Computed values

With binary-encounter-Bethe (BEB) theory on Hartree-Fock orbitals with an ωB97M-V threshold, we obtain for gaseous Sc(OMe)3 (name: trimethoxoscandium) (remark: not checked against measurements; Hartree-Fock's electronic state may differ from DFT's) a Maxwellian electron-impact ionization rate coefficient at T$_e$ = 2 eV of 2.9e-16 m³/s, a Maxwellian electron-impact ionization rate coefficient at T$_e$ = 3 eV of 2.6e-15 m³/s, a Maxwellian electron-impact ionization rate coefficient at T$_e$ = 5 eV of 1.8e-14 m³/s and a Maxwellian electron-impact ionization rate coefficient at T$_e$ = 10 eV of 1e-13 m³/s.

Calculations on SiBrCl$_3$* → SiCl$_3$* + Br* on the Si-terminated NbSi$_2$(10-12) surface with rev-vdW-DF2 (remark: not checked against measurements) yield a reaction energy E$_{rxn}$, non-interacting separate adsorbates of -1.33 eV.

Calculations on Zn in place of one Nb atom in the top plane of the Nb(110) surface with BEEF-vdW on rescaled rev-vdW-DF2 geometries (remark: the same calculation in rev-vdW-DF2 missed its lab check on pure metals) yield a Zn_Nb defect formation energy with chemical potentials from solid Zn and solid Nb of -0.48 eV and a solute segregation energy (zero at the corresponding site 4.6 Å deep, negative where this site is more stable) of -0.55 eV.

With HSE06, we obtain for N on O's site next to interstitial H in beta-Ga2O3 [C2/m] (charge +1, spin 1/2, on the O site with 3 Ga at a mean 1.87 Å, about C1 symmetry, nucleus: N with 3 Ga at 1.87 to 1.96 Å, part of the defect and with the most spin) (remark: this charge is never the stable one) an isotropic ¹⁴N hfcc of 33.9 MHz, a ¹⁴N anisotropic hyperfine constant b (A∥ = a + 2b) of 41.4 MHz, a ¹⁴N NQCC of 4.16 MHz, an EFG asymmetry parameter η of 0.12, an integrated spin magnetization in the atom's Voronoi volume of 0.885 electrons and a l = 0 projected spin population in the atom's PAW sphere of 0.023 electrons.